First-principles data

compound & case & theory & remark & bond strength (BDE, 0 K) [eV] \\
\hline
gas-phase LaCl2(NCO) fragmentation yielding LaCl2 and NCO & - & r2SCAN-D4//ωB97X-D3(BJ) & not checked against measurements & 5.08 \\
the gas-phase dissociation Co(CO)2 → Co(CO) + CO & - & r2SCAN-D4//ωB97X-D3(BJ) & not checked against measurements; the double hybrid and the other functionals disagree & 2.05 \\
gas-phase dissociation AuMe(CNMe) → AuMe + CNMe & CNMe: methyl isocyanide & CCSD(T)//ωB97X-D3(BJ) & not checked against measurements & 1.78 \\
gas-phase dissociation Si(OH)(OtBu)2 → Si(OH)(OtBu) + OtBu & - & ωB97M-V//ωB97X-D3(BJ) & not checked against measurements & 2.76 \\